First-principles data

compound	symmetry	system	theory	remark	result	experiment
cubic Rh	Fm-3m, no. 225	(5 5 -1) face, stepped surface with (110) terraces, unreconstructed	PBEsol	not checked against measurements	electron work function 4.77 eV	-
tetragonal MoSi2	I4/mmm, no. 139	cleavage along a (001) plane doped with Re at Mo sites, C11b structure, Re sheet of 2.44 nm⁻² or 1 per 4 primitive surface cells, uncharged cell, fracture plane between atomic layers spaced 1.33 Å, Si outermost on each face, relaxed cleaved surface carrying the Re	r²SCAN	-	electron work function (of the face with Re) 4.59 eV	-
cubic Pt	Fm-3m, no. 225	(701)-oriented surface, stepped surface with (100) terraces, unreconstructed	PBEsol	not checked against measurements	electron work function 5.71 eV	Pt (fcc, Fm-3m): work function = 5.6 eV
cubic Cu	Fm-3m, no. 225	cleavage along a (100) plane doped with Be at Cu sites, beryllium sheet concentration 3.92/nm², equivalent to 1 in every 4 primitive planar cells, neutral supercell, split at an interlayer distance of 1.79 Å and then relaxed, Be on the exposed face	r²SCAN	-	electron work function (of the face with Be) 4.48 eV	-
hexagonal TaN	P-6m2, no. 187	cleavage along a (10-10) plane doped with P at N sites, WC-type structure, 2.95 P per nm² or 1 per 4 primitive cells of the plane, neutral cell, cut between atomic planes 1.70 Å apart, with N outermost on one side and Ta on the other, with P on the relaxed surface after cleaving	r²SCAN	r2SCAN probably overstates the clean faces' magnetism; the clean faces are a reconstruction, which may need heat to form	electron work function (of the face with P, on the side cut with Ta outermost) 4.59 eV	-
2 ML of pseudomorphic Ni on Ru(0001)	-	-	r²SCAN+rVV10	the added element's arrangement is assumed	electron work function 4.45 eV	-
cubic Ni	Fm-3m, no. 225	(223)-oriented surface, stepped surface with (111) terraces, unreconstructed	RPBE on rescaled PBEsol geometries	not checked against measurements	electron work function 4.65 eV	Ni (Fm-3m): work function = 5.01 eV (outgassed surface, photoelectric threshold)
W	Im-3m	(322) surface, unreconstructed, vicinal to (211)	r²SCAN+rVV10 on rescaled PBEsol geometries	not checked against measurements; run without spin, though a magnetic state lies lower	electron work function 4.29 eV	W (bcc, Im-3m): work function = 4.5 eV